{"compound": "cubic AlRu", "space_group": "Pm-3m", "system": "point defect La_Ru", "method": "RPBE on r2SCAN geometries", "remark": "not checked against measurements", "heat of solution of lanthanum (references: bulk La and bulk Ru) [eV]": 2.82}
{"compound": "an extra Pb atom in hydrogenated amorphous silicon nitride (SiN:H) with 20% H", "system": "charge +2, Fermi level at mid-gap, mean over cells' lowest sites", "method": "DD-PBE0 on r2SCAN geometries", "remark": "not checked against measurements; the glass is a bond-switching model; the guest binds to a flaw of the glass in some cells", "solution energy referenced to the isolated Pb atom [eV]": -0.51}
{"compound": "amorphous Ru46W28N26 with one added V atom", "system": "inserted into the largest voids, then relaxed, average over sites", "method": "DFT-r2SCAN", "remark": "not checked against measurements; a learned potential made the glass; the glass settled further at some sites", "solution energy with bulk vanadium as the reference state [eV]": -0.99}
{"compound": "orthorhombic ZrSi2", "space_group": "Cmcm", "system": "point defect Zn_Si, most stable of the symmetry-inequivalent sites", "method": "RPBE on r2SCAN geometries", "remark": "not checked against measurements", "heat of solution of zinc (references: bulk Zn and bulk Si) [eV]": 0.17}